Calculated properties

* orthorhombic YLa2SbO7 in #74, holes: HSE06 + spin-orbit coupling Seebeck coefficient at 300 K (doping 1e+18 per cm³) 556 μV/K, Seebeck coefficient at 300 K (doping 1e+19 per cm³) 359 μV/K, Seebeck coefficient at 300 K (doping 1e+20 per cm³) 176 μV/K, Seebeck coefficient at 300 K (doping 1e+21 per cm³) 48 μV/K
* triclinic Ba2P2TeO9 in #2, electrons: r²SCAN + spin-orbit coupling Seebeck coefficient at 300 K (doping 1e+18 per cm³) -604 μV/K, Seebeck coefficient at 300 K (doping 1e+19 per cm³) -406 μV/K, Seebeck coefficient at 300 K (doping 1e+20 per cm³) -210 μV/K, Seebeck coefficient at 300 K (doping 1e+21 per cm³) -43 μV/K
* monoclinic As2S3 (arsenic(III) sulfide) in #12, electrons: r²SCAN + spin-orbit coupling (remark: The undoped crystal's own electrons and holes change the coefficient by 10 μV/K or more up to 10¹⁸ per cm³ at 900 K, and the second set's often at heavier doping and lower temperature too. Those values hang on the gap, and on giving electrons and holes the same relaxation time. r2SCAN usually makes a gap too narrow. HSE06 gives these bands a gap of 1.42 eV) Seebeck coefficient at 300 K (doping 1e+18 per cm³) -561 μV/K, Seebeck coefficient at 300 K (doping 1e+19 per cm³) -364 μV/K, Seebeck coefficient at 300 K (doping 1e+20 per cm³) -178 μV/K, Seebeck coefficient at 300 K (doping 1e+21 per cm³) -29 μV/K
* orthorhombic K2YF5 (potassium yttrium pentafluoride) in #62, electrons: r²SCAN + spin-orbit coupling Seebeck coefficient at 300 K (doping 1e+18 per cm³) -417 μV/K, Seebeck coefficient at 300 K (doping 1e+19 per cm³) -225 μV/K, Seebeck coefficient at 300 K (doping 1e+20 per cm³) -75 μV/K